Simulation summary

With MACE-MPA-0 (machine-learned potential), we obtain for orthorhombic Fe3Pt2Ni7 [Pmmm, #47] an average volume per atom of 12 A^3/atom.
With SevenNet-l3i5 (machine-learned potential), we obtain for orthorhombic ScNbMo2Fe2 [Imm2, #44] (+0.5% uniaxial strain parallel to [010]) an average volume per atom of 16 A^3/atom.
Calculations on cubic NaNdZr2O6 [Fm-3m, #225] with LAK yield an average volume per atom of 14 A^3/atom.
With PBEsol+D3(BJ), we obtain for WMoSe4 [P-6m2] an average volume per atom of 19 A^3/atom.